Within harmonic transition-state theory on RPBE//rev-vdW-DF2, the dissociation of adsorbed HCOOH into adsorbed COOH and H on Cl-precovered Mo(110) (8.9 Cl atoms per nm²) (surface cell area 1.12 nm²) (remark: the layer rearranges into a higher form than its reference, and a lower one may exist) is found to have a log10 of the forward rate constant in s⁻¹ (200 °C) of -12.1, a log10 of the forward rate constant in s⁻¹ (300 °C) of -8.2, a log10 of the forward rate constant in s⁻¹ (400 °C) of -5.5, a log10 of the backward rate constant in s⁻¹ (300 °C, per site at unit coverages) of 5.6 and a log10 of the reaction probability per collision from the gas (300 °C, if the layer doesn't block it) of -24.5.
Interstitial C in α-Al2O3 in R-3c (net spin 0 μB at charge +2 and 1 μB at charge +1, in a metastable form at charge +2) was studied in r2SCAN (remark: the same atoms are lower as another defect; one charge is never the lowest (negative U); such energies were too low in their lab check), where its vertical photoionization energy (electron release from charge +1) equals 5.79 eV and its vertical emission energy if radiative (hole capture at charge +1) equals 1.36 eV.
Within PBEsol, hexagonal Ga₄YLi in P-6m2, no. 187 (DFT-r2SCAN optimised crystal structure) is found to have a mean Fermi velocity of 6.33 ×10⁵ m/s.
Within PBEsol + Boltzmann transport with electron-phonon scattering, cubic MgSr in Pm-3m, no. 221 (remark: the same calculation in r2SCAN missed its lab check) is found to have a phonon-limited resistivity at 295 K of 21.5 μΩ cm and an electron mean free path at 295 K, as ρλ over the phonon-limited resistivity of 7.40 nm.
Within RPBE, Zr on Co's site in hcp Co in P63/mmc (remark: this method missed its lab check) is found to have a change in formation energy at a hydrostatic volume change of -1.5% of 183 meV, a change in formation energy at a hydrostatic volume change of +1.5% of -179 meV, a change in formation energy at -2% biaxial strain in the (001) plane of 327 meV, a change in formation energy at +2% biaxial strain in the (001) plane of -316 meV, a change in formation energy at -1% strain under uniaxial stress along [100] of 45 meV and a change in formation energy at +1% strain under uniaxial stress along [100] of -45 meV.
The Sn_Si-Ge_Si associate in Si (charge 0, atom: Si with 3 Si at 2.34 Å and 1 Sn at 2.53 Å, 2.5 Å from the defect) was studied in PBEsol ΔSCF on r²SCAN geometries (remark: such values missed their lab check; one k-point can split like atoms by about 0.3 eV; the frozen core may make Si's shifts 10 to 20% too large), where its core-level Si 2p binding-energy shift (relative to the perfect crystal) equals -0.14 eV.
Within HISS, Au_Si in beta-Si₃N₄ in P6₃/m, no. 176 (total magnetization (μB): 0 for q = -1, 1 for q = -2, metastable minimum for q = -1) (remark: a lower electronic state was found; from an extrapolated curve; such barriers missed their lab check, and real ones can be far lower) is found to have a classical capture barrier from the configuration-coordinate curves (hole capture at charge -2) of 1.69 eV.
the rupture of the Si–N linkage of Si(OH)F₂–NHSiH₃ (a molecular model of silicon nitride) by HF and H₃O⁺ acting together in water (3 more waters included explicitly, 1 mol dm⁻³ etchant with its components already associated, proceeds associatively) was studied in r²SCAN-D4/SMD//B3LYP-D4 (remark: this method missed its lab check; in ωB97M-V/SMD it lies below a neighboring minimum, so is no barrier from that side), where its Gibbs energy of the second transition state relative to the separated reactants (2 H transfers, 25 °C) equals 10.3 kJ/mol.